Calculated properties

| Formula | Case | Method | Remark | Result |
|---|---|---|---|---|
| SiMe3Cl adsorbed on fluorinated rutile GeO2(110), with 5.6 terminal F and 5.6 bridging F per nm² | non-dissociative adsorption, θ = 0.93 nm⁻² | RPBE-D3//r²SCAN+rVV10 | not checked against measurements; depends on the slab's thickness | Ead (negative values indicate attraction to the surface) -0.39 eV |
| HNMe2 adsorbed on bare α-Al2O3(1-102) | non-dissociative adsorption, θ = 0.82 nm⁻² | r²SCAN+rVV10 | - | Ead (negative values indicate attraction to the surface) -2.02 eV |
| PF3 on P-precovered Rh(111) (6.0 P/nm²) | A = 1.01 nm² | rev-vdW-DF2 | this method missed its lab check on clean surfaces | adsorption energy, with more negative values meaning stronger binding -1.62 eV; shift in adsorption energy vs. the clean surface (positive if weaker) 0.19 eV |
| EtOH adsorbed on bare tetragonal SrTiO3(001), TiO2-ended | non-dissociative adsorption, θ = 0.83 nm⁻² | RPBE-D3//r²SCAN+rVV10 | the real surface's reconstruction is left out | Ead (negative values indicate attraction to the surface) -1.01 eV |
| SiH2Cl2 on clean anatase TiO2(001) | non-dissociative adsorption, θ = 0.78 nm⁻² | ωB97M-V//r²SCAN+rVV10 | not checked against measurements; partly dissociated, with a bond stretched by over 18%; the real surface's reconstruction is left out; the surface is metastable, as it has a lower form; at best metastable, as a reacted form is lower in r2SCAN+rVV10 | Ead (negative values indicate attraction to the surface) -1.90 eV |
| H2 adsorbed on Mo(110) precovered with 1.7 PhMe per nm² | 1.75 nm² cell | rev-vdW-DF2 | this method missed its lab check on clean surfaces; the search may have missed a lower arrangement of the layer | adsorption energy, with more negative values meaning stronger binding -0.34 eV |
| PH3/Ni(100), clean surface | non-dissociative adsorption, θ = 1.04 nm⁻² | vdW-DF2 | the same calculation in r2SCAN+rVV10 missed its lab check; at best metastable, as a reacted form is lower in r2SCAN+rVV10 | Ead (negative values indicate attraction to the surface) -1.01 eV |
| (CH3)3CNH2 adsorbed on a Ru(0001) slab already carrying 3.1 Me-amd per nm² | 1.59 nm² cell, Me-amd: N,N'-dimethylacetamidinate | RPBE//rev-vdW-DF2 | the same calculation in rev-vdW-DF2 missed its lab check on clean surfaces | adsorption energy, with more negative values meaning stronger binding 0.17 eV |
| (benzene)(1,3-cyclohexadiene)ruthenium adsorbed on bare β-Mo2N(001) | non-dissociative adsorption, θ = 0.69 nm⁻² | vdW-DF2 | the same calculation in r2SCAN+rVV10 missed its lab check; partly dissociated, with a bond stretched by over 18%; the surface is metastable, as it has a lower form | Ead (negative values indicate attraction to the surface) -2.05 eV |
| Ti(OiPr)4 adsorbed on fluorinated bixbyite Y2O3(111), with 3.1 bridging F per nm² | non-dissociative adsorption, θ = 0.52 nm⁻² | RPBE-D3//r²SCAN+rVV10 | not checked against measurements | Ead (negative values indicate attraction to the surface) -2.50 eV |
| H2 adsorbate on the Si-terminated (011) surface of IrSi (axis setting b < a < c) precovered with 12.7 H atoms per nm² | A = 1.57 nm² | optB88-vdW//rev-vdW-DF2 | the same calculation in rev-vdW-DF2 missed its lab check on clean surfaces | adsorption energy, with more negative values meaning stronger binding -0.09 eV; shift in adsorption energy vs. the clean surface (positive if weaker) -0.02 eV |
| C2H4 on a free-standing WSe2 monolayer | non-dissociative adsorption, θ = 0.66 nm⁻² | RPBE-D3//r²SCAN+rVV10 | not checked against measurements | Ead (negative values indicate attraction to the surface) -0.24 eV |
| Al(CH3CH(CH2)CH3)F2 on Al-terminated D0_23 ZrAl3(110) | - | rev-vdW-DF2 | this method missed its lab check | adsorption energy, with more negative values meaning stronger binding -2.16 eV; formation energy ΔEf with respect to solid aluminum and gaseous CH4, HF and H2 -2.28 eV |
| H2O2 on the rutile SnO2 (110) surface, bare | non-dissociative adsorption, θ = 0.78 nm⁻² | RPBE-D3//r²SCAN+rVV10 | depends on the slab's thickness; at best metastable, as a reacted form is lower in r2SCAN+rVV10 | Ead (negative values indicate attraction to the surface) -1.19 eV |
| SiH3CH3 adsorbed on Si-terminated Mo3Si(110) precovered with 11.1 C per nm² | 1.35 nm² cell | optB88-vdW//rev-vdW-DF2 | the same calculation in rev-vdW-DF2 missed its lab check on clean surfaces; the surface itself rearranges; the layer rearranges into a lower form than its reference; an adsorbed state may be short-lived; it may split as it lands; the layer has a lower arrangement that the search missed; may include a further rebuilding of the surface | adsorption energy, with more negative values meaning stronger binding -0.47 eV |
| adsorbed CH3OH on the Mo–Si-terminated t-MoSi2(110) surface (t = tetragonal) | - | optB88-vdW//rev-vdW-DF2 | the same calculation in rev-vdW-DF2 missed its lab check | adsorption energy, with more negative values meaning stronger binding -0.90 eV; formation energy taking CH4(g), H2O(g) and H2(g) as reference states 0.25 eV |
| acetic acid adsorbed on Cu(100), with half a layer of Cl in fourfold hollows (c(2×2)) | coverage 0.99 per nm², intact | vdW-DF2 | not checked against measurements | Ead (negative values indicate attraction to the surface) -0.30 eV |
| CH3 on Co/Si-terminated CoSi(100) in the presence of preadsorbed PF3 (4.3 × 10¹⁴ cm⁻²) | A = 1.17 nm² | optB88-vdW//rev-vdW-DF2 | the same calculation in rev-vdW-DF2 missed its lab check on clean surfaces | adsorption energy, with more negative values meaning stronger binding -2.33 eV; shift in adsorption energy vs. the clean surface (positive if weaker) -0.09 eV |
| RhF3 on Al/Rh-terminated RhAl(110) in the presence of preadsorbed chlorine (3.0 × 10¹⁴ atoms/cm²) | A = 1.01 nm² | rev-vdW-DF2 | this method missed its lab check on clean surfaces | adsorption energy, with more negative values meaning stronger binding -5.74 eV |
| SiHMe3 adsorbed on bare In0.5Ga0.5As(110) | coverage 0.69 per nm², intact | RPBE-D3//r²SCAN+rVV10 | the same calculation in r2SCAN+rVV10 missed its lab check; the alloy is an ordered stand-in | Ead (negative values indicate attraction to the surface) -0.55 eV |
| N2H4 adsorbed on GaN(0001), with NH2 on three in four of the top Ga atoms and NH3 on the rest | coverage 0.95 per nm², intact | HSE06-D3//r²SCAN+rVV10 | not checked against measurements; the slab has an unscreened polarization field | Ead (negative values indicate attraction to the surface) -0.37 eV |
| O2 adsorbed on bare zinc-blende ZnS(110) | coverage 0.82 per nm², intact | rev-vdW-DF2//r²SCAN+rVV10 | the same calculation in r2SCAN+rVV10 missed its lab check | Ead (negative values indicate attraction to the surface) -0.14 eV |
| adsorbed SiH3Cl on the mixed Ru/Si-terminated (110) surface of CsCl-type RuSi with a precoverage of 13.4 O atoms per nm² | A = 0.97 nm² | RPBE//rev-vdW-DF2 | the same calculation in rev-vdW-DF2 missed its lab check on clean surfaces; the surface itself rearranges; the layer rearranges into a lower form than its reference; it may split as it lands; the layer has a lower arrangement that the search missed; may include a further rebuilding of the surface | adsorption energy, with more negative values meaning stronger binding 0.16 eV |
| AlHI2* on Al-terminated Ni2Al3(10-11) | - | r²SCAN+rVV10//rev-vdW-DF2 | the same calculation in rev-vdW-DF2 missed its lab check | adsorption energy, with more negative values meaning stronger binding -2.81 eV; formation energy E_f with respect to solid aluminum and gaseous HI and H2 -4.27 eV |
| AlH2(Me-amd) adsorbed on Al-terminated NiAl(100) | Me-amd: N,N'-dimethylacetamidinate | RPBE//rev-vdW-DF2 | the same calculation in rev-vdW-DF2 missed its lab check | adsorption energy, with more negative values meaning stronger binding -2.00 eV; formation energy ΔEf with respect to solid aluminum and gaseous CH4, NH3 and H2 2.98 eV |
| adsorbed Ni(CO)4 on Si-terminated NiSi2(111) carrying 5.2 pre-adsorbed I per nm² | A = 1.15 nm² | rev-vdW-DF2 | this method missed its lab check on clean surfaces | adsorption energy, with more negative values meaning stronger binding -0.34 eV; shift in adsorption energy vs. the clean surface (positive if weaker) 0.03 eV |
| adsorbed SiH4 on Si-terminated NbSi2(10-12) carrying 16.3 pre-adsorbed F per nm² | A = 1.53 nm² | r²SCAN+rVV10//rev-vdW-DF2 | the same calculation in rev-vdW-DF2 missed its lab check on clean surfaces; the surface itself rearranges; it may split as it lands; the layer has a lower arrangement that the search missed; may include a further rebuilding of the surface | adsorption energy, with more negative values meaning stronger binding -0.24 eV |
| Ti(NMe2)4 adsorbed on hydroxylated bixbyite In2O3(111), with 3.4 bridging OH per nm² | coverage 0.56 per nm², intact | rev-vdW-DF2//r²SCAN+rVV10 | not checked against measurements; a bond of the surface opens | Ead (negative values indicate attraction to the surface) -1.16 eV |
| CO on graphite(0001) | non-dissociative adsorption, θ = 0.77 nm⁻² | rev-vdW-DF2//r²SCAN+rVV10 | - | Ead (negative values indicate attraction to the surface) -0.13 eV |
| Ni(EtCp)2 adsorbed on Ni/Si-terminated NiSi(111) precovered with 7.8 Ni per nm² | A = 1.54 nm² | rev-vdW-DF2 | this method missed its lab check on clean surfaces; an adsorbate's ring lies on the surface, and has nearly left its metal | adsorption energy, with more negative values meaning stronger binding -2.68 eV |
| BCl3 on β-Si3N4(0001) with 6.0 H atoms bonded to surface Si and 6.0 NH groups per nm² | non-dissociative adsorption, θ = 0.67 nm⁻² | ωB97M-V//r²SCAN+rVV10 | not checked against measurements | Ead (negative values indicate attraction to the surface) -0.64 eV |
| Mo(CO)6 adsorbed on hydroxylated monoclinic HfO2(001), with 7.6 bridging OH per nm² | coverage 0.95 per nm², intact | r²SCAN+rVV10 | not checked against measurements | Ead (negative values indicate attraction to the surface) -0.74 eV |